{"formula": "Ru(DMPD)(EtCp)/O₃ thermal ALD process for Ru on Ru(101̄5)", "case": "doses: 10 Pa for 2 s then 100 Pa for 10 s, with 5 s purges, dmpd: 2,4-dimethylpentadienyl", "xc": "a mean-field microkinetic model on optB88-vdW//rev-vdW-DF2 (worse than guessing on published processes)", "remark": "this model missed its lab check; every site acts as a step edge in the model; the precursor already loosens a ligand as it lands; the model has no sink for the precursor's carbon, so any that stays limits growth; saturation is unsure, as dense layers rebuild the surface; no growth of Ru, with solid RuO2 favoured; that may be false, as this functional puts deposition too far uphill", "net Ru growth per cycle (100 °C) [atoms/nm²]": 0.00}